Simulation summary

compound; symmetry; functional; result; experiment
tetragonal intermetallic Ti2TaBi; P4/nmm; r²SCAN+rVV10; "density 9.70 g/cm³; cohesive energy 5.22 eV/atom; states at Fermi level 0.951 per eV per atom"; -
Li2MgZn4TiS8; P-4; r²SCAN; "density 3.07 g/cm³; cohesive energy 3.65 eV/atom"; -
tetragonal thorium aluminum carbide (ThAl4C4); I4/m; r²SCAN+rVV10; "density 5.74 g/cm³; energy above competing phases -31 meV/atom; cohesive energy 6.14 eV/atom"; -
monoclinic HgAg2SiTe2Se2; C2; r²SCAN+rVV10; "density 6.44 g/cm³; energy above competing phases 67 meV/atom; cohesive energy 2.98 eV/atom"; -
hexagonal aluminum niobium nitride (AlNb4N5); P63/mmc; r²SCAN; "density 7.55 g/cm³; energy above competing phases 38 meV/atom; cohesive energy 6.68 eV/atom; states at Fermi level 0.03 per eV per atom"; -
monoclinic silver gold scandium oxide (AgAuSc2O4); P2/c; r²SCAN+rVV10; "density 6.98 g/cm³; energy above competing phases 10 meV/atom; cohesive energy 5.86 eV/atom"; -
orthorhombic FeTeSe; P212121; r²SCAN; "density 6.47 g/cm³; energy above competing phases 112 meV/atom; cohesive energy 3.32 eV/atom; states at Fermi level 0.20 per eV per atom"; -
Mg2HfSn2Se8; P43; r²SCAN+rVV10; "density 5.31 g/cm³; energy above competing phases 119 meV/atom; cohesive energy 3.88 eV/atom"; -
monoclinic P4O6; P21/m; r²SCAN+rVV10; "density 2.46 g/cm³; energy above competing phases 183 meV/atom; cohesive energy 4.75 eV/atom"; density 2.135 g/cm³ (294 K, dilatometry), cohesive energy 4393.7 kJ/mol, or 4.5538 eV per atom (298 K)
hexagonal Al9Nb2Zr4Mg2Sc2; P-6m2; r²SCAN; "density 4.41 g/cm³; energy above competing phases 29 meV/atom; cohesive energy 4.62 eV/atom; states at Fermi level 0.45 per eV per atom"; -
NaPaO3; R3c; r²SCAN; "density 6.81 g/cm³; energy above competing phases 12 meV/atom; cohesive energy 6.50 eV/atom"; -
tetragonal thallium copper zinc sulfide (TlCuZn14S16); P-4m2; r²SCANh; "density 4.43 g/cm³; energy above competing phases 15 meV/atom"; -